Compound	Space group	Case	Method	Remark	Result
Zr2TiAu	P4/mmm	+1.6% biaxial strain in the (100) plane, other dimensions held	DFT-PBEsol	-	lowest zone-center optical phonon frequency (negative if imaginary) 85.10 cm⁻¹
SnHg2MgTe4	I-4	-	MACE-MPA-0 (machine-learned potential)	doubtful: the cell is unstable against strain in DFT	stiffness matrix element C11 41.20 GPa; stiffness matrix element C12 33.20 GPa; stiffness matrix element C13 32.79 GPa; stiffness matrix element C33 40.46 GPa; stiffness matrix element C44 -9.77 GPa
ordered Sn0.5Si0.5	F-43m, no. 216	-	DFT-r2SCAN	-	ω_max(Γ) of the simulation cell 350.0 cm⁻¹; enthalpy of mixing ΔH_mix with respect to pure Fd-3m silicon and Fd-3m tin 148.1 meV/atom
KLi2LaP2	P-3m1	-	evGW@r2SCAN	-	calculated bandgap 2.1 eV
Pb2HfZrO6	P1	-	PET-OMat-S (machine-learned potential)	without LO-TO splitting	top zone-centre optical mode 755 cm⁻¹
TiZrTa2Ge2	I4mm, no. 107	-	r2SCAN-L	-	N(E) within ~0.2 eV of EF 0.510 states/eV per atom
HfSn2PtS8	C2/m	-	BEEF-vdW	-	enthalpy of formation -0.7 eV/atom
NbS2F2	P-1, no. 2	-	rVV10	-	polycrystalline shear modulus in the Voigt-Reuss-Hill approximation 22.23 GPa; aggregate Young's modulus Y (VRH) 56.66 GPa; ν_VRH 0.275